First-principles data

Task: estimate the r2SCAN on HSE06 geometries result for the silicon-oxygen pair (Si$_{B}$–O$_{N}$) in hexagonal boron nitride (at the measured lattice, charge +1, spin 1/2, about Cs symmetry, nucleus: B with 3 N at 1.44 to 1.46 Å, 3.13 Å from the atom with the most spin) (remark: in a test radical the isotropic part was over 25% off the all-electron value).
Answer: isotropic ¹¹B hyperfine coupling a -0.75 MHz and axial ¹¹B hyperfine coupling b (A∥ = a + 2b) 1.02 MHz